DFT results

With RPBE on rescaled r2SCAN geometries, we obtain for an additional F atom in a-Ti47N33O20 (in one cell, at the highest saddle of the easiest endless path, with nearby atoms Ti 2.01, Ti 2.16, O 2.28, Ti 2.42, Ti 2.47 Å away, without zero-point energy) (remark: not checked against measurements; the glass itself settled at a saddle, which makes this unsure; a cell of the glass isn't fully settled; the settled glass's own saddles weren't calculated, which makes the barrier unsure; a most stable site has a host atom moved to another place, and a lower one may have been missed; for H in metallic glasses such barriers are mostly above the measured ones; a learned potential made the glass) a diffusion barrier of 2.35 eV.

With r2SCAN meta-GGA, we obtain for an extra N atom in amorphous Ta50C25N25 (mean over cells, without zero-point energy) (remark: not checked against measurements; a most stable site has a host atom moved to another place, and a lower one may have been missed; a cell of the glass isn't fully settled; the settled glass's own saddles weren't calculated, which makes the barrier unsure; leaves out a cell with no converged saddle; exchange with the host's own atoms wasn't searched, and may be easier; for H in metallic glasses such barriers are mostly above the measured ones; a learned potential made the glass) a diffusion barrier of 3.38 eV.

Calculations on an extra S atom in amorphous TiSi (in one cell, at the highest saddle of the easiest endless path, with nearby atoms Ti 2.26, Si 2.29, Ti 2.33, Ti 2.39, Ti 2.51, Ti 2.83 Å away, without zero-point energy) with r2SCAN meta-GGA (remark: not checked against measurements; a site's energy may be too low, if the glass itself settled; a most stable site has a host atom moved to another place, and a lower one may have been missed; for H in metallic glasses such barriers are mostly above the measured ones; a learned potential made the glass) yield a diffusion barrier of 2.94 eV.

With r2SCAN meta-GGA, we obtain for an additional O atom in a-Ta50Si20N30 (one supercell, rate-limiting saddle of the lowest-barrier percolating path, Si at 1.75 Å and Ta at 2.05, 2.19 and 2.21 Å nearby, without ZPE) (remark: not checked against measurements; a most stable site has a host atom moved to another place, and a lower one may have been missed; for H in metallic glasses such barriers are mostly above the measured ones; a learned potential made the glass) a diffusion barrier of 2.74 eV.

Calculations on an additional Cl atom in a-Mo2C (in one cell, at the highest saddle of the easiest endless path, with nearby atoms Mo 2.34, Mo 2.39, Mo 2.39, Mo 2.53, C 2.64, Mo 2.87 Å away, without zero-point energy) with PBEsol on rescaled r2SCAN geometries (remark: not checked against measurements; the glass itself settled at a site, which makes this unsure; a site's energy may be too low, if the glass itself settled; a most stable site has a host atom moved to another place, and a lower one may have been missed; an unconverged hop may be higher; for H in metallic glasses such barriers are mostly above the measured ones; a learned potential made the glass) yield a diffusion barrier of 2.89 eV.

Calculations on an additional F atom in a-W36Si14N50 (mean of the supercells, without zero-point correction) with PBEsol on rescaled r2SCAN geometries (remark: not checked against measurements; the glass itself settled at a site, which makes this unsure; a most stable site has a host atom moved to another place, and a lower one may have been missed; a cell of the glass isn't fully settled; the settled glass's own saddles weren't calculated, which makes the barrier unsure; an unconverged hop may be higher; for H in metallic glasses such barriers are mostly above the measured ones; a learned potential made the glass) yield a diffusion barrier of 3.33 eV.

Calculations on an additional F atom in a-Ta75Si25 (mean of the supercells, without zero-point correction) with r2SCAN meta-GGA (remark: not checked against measurements; a most stable site has a host atom moved to another place, and a lower one may have been missed; for H in metallic glasses such barriers are mostly above the measured ones; a learned potential made the glass) yield a diffusion barrier of 1.65 eV.

Calculations on an additional O atom in a-Ti42Si8N50 (in one cell, at the highest saddle of the easiest endless path, with nearby atoms Ti 2.01, Si 2.02, Ti 2.03 Å away, without zero-point energy) with RPBE on rescaled r2SCAN geometries (remark: not checked against measurements; a most stable site has a host atom moved to another place, and a lower one may have been missed; for H in metallic glasses such barriers are mostly above the measured ones; a learned potential made the glass) yield a diffusion barrier of 2.39 eV.